Simulation summary

| crystal | system | theory | remark | free energy of the product complex with respect to the isolated reactants at 25 °C [kJ/mol] |
|---|---|---|---|---|
| the aqueous cleavage of the Si-O bond of SiF3-OSiH3 (a cluster model of SiO2) by HF2⁻ | 3 further explicit waters, etchant at 1 mol/L, associative path | r2SCAN-D4/SMD//B3LYP-D4 | this method missed its lab check | -47.7 |
| H₃PO₄-assisted hydrolysis of the Si–N bond in the silicon nitride cluster model Si(NHSiH₃)₂(NH₂)-NHSiH₃ in aqueous solution | associative pathway, 3 additional explicit waters, etchant concentration 1 mol/L | r2SCAN-D4/SMD//B3LYP-D4 | this method missed its lab check | -44.3 |
| the aqueous cleavage of the Al-N bond of Al(OH)2(H2O)-NHAl(OH)2(H2O) (a cluster model of AlN) by H2O2 (keeping its O-O bond) | 3 further explicit waters, etchant at 1 mol/L, a path on which the metal first binds the new group | DLPNO-CCSD(T)/CBS//B3LYP-D4 plus ωB97M-V/SMD solvation | this method missed its lab check; includes the metal's uptake of water; the metal may hold too few waters; forms with a further bridge, which can be much lower, were left out | -17.2 |
| reaction of the HF₂⁻ anion with Si(OSiH₃)(OH)₂–OH (model compound for SiO₂) that cleaves the Si–O linkage in water | associative pathway, 3 additional explicit waters, etchant concentration 1 mol/L | PBE0-D3(BJ)/SMD//B3LYP-D4 | this method missed its lab check | -3.0 |